We ran r2SCAN meta-GGA on cleavage fracture on (111) planes in cubic lithium fluoride (Fm-3m) (cleavage between adjacent Li and F planes spaced 1.15 Å apart) (remark: on a k-mesh that may miss the band edges) and found that its theoretical bandgap at a rigid opening displacement of 0.15 Å is 9.71 eV, its theoretical bandgap at a rigid opening displacement of 0.3 Å is 8.82 eV, its theoretical bandgap at a rigid opening displacement of 0.45 Å is 7.82 eV, its theoretical bandgap at a rigid opening displacement of 0.6 Å is 6.78 eV, its theoretical bandgap at a rigid opening displacement of 0.8 Å is 5.38 eV and its theoretical bandgap at a rigid opening displacement of 1.05 Å is 3.70 eV.
We ran HSE06 on r2SCAN geometries on Si2N2O (Cmc21) (sinoite structure, axes c < b < a, in shear on (001) along [110], other stresses relaxed) (remark: on a coarse k-mesh that may miss the band edges) and found that its energy gap E_g at the strain of maximum r2SCAN stress is 5.39 eV.
We ran HSE06 on r2SCAN geometries on cubic KTO (Pm-3m) (cubic perovskite structure, relaxed shear deformation along [110] on (001)) (remark: past the first instability in r2SCAN; on a coarse k-mesh that may miss the band edges) and found that its energy gap E_g at the strain of maximum r2SCAN stress is 1.01 eV.
We ran r2SCAN meta-GGA on cubic gallium antimonide (F-43m) (relaxed [100] tensile loading at a fixed hydrostatic pressure of −2 GPa, stress and strain measured from equilibrium at that pressure) (remark: on a coarse k-mesh that may miss the band edges) and found that its energy gap E_g at the strain of maximum r2SCAN stress is 0.00 eV.
When (10-10) cleavage with C replacing N atoms at the fracture plane in hexagonal aluminum nitride (P63mc) (wurtzite phase, C areal density 1.62 nm⁻², i.e. 1 per 4 in-plane primitive cells, no net charge, cleavage between atomic layers separated by 1.79 Å, mixed Al/N termination on each side) is calculated with r2SCAN meta-GGA (remark: on a k-mesh that may miss the band edges), the theoretical bandgap at a rigid opening displacement of 0.25 Å is 0.77 eV, the theoretical bandgap at a rigid opening displacement of 0.45 Å is 0.72 eV, the theoretical bandgap at a rigid opening displacement of 0.65 Å is 0.72 eV, the theoretical bandgap at a rigid opening displacement of 0.9 Å is 0.76 eV, the theoretical bandgap at a rigid opening displacement of 1.4 Å is 0.83 eV and the theoretical bandgap at a rigid opening displacement of 2.2 Å is 0.78 eV.